First-principles data

[DFT-r2SCAN] Ti substituting for Ru at the coincidence interface of RuAl(110) with N-terminated TiN(111), substituting on the most open Ru site, one solute atom per 1.64 nm², matched at 13:21 surface cells, rotated by 11.3°, TiN strained by 1.7% and -1.2% (remark: not checked against measurements; an idealized interface, with no sites tried inside the TiN): E_seg relative to a substitutional site in bulk RuAl (negative if bound) = -0.60 eV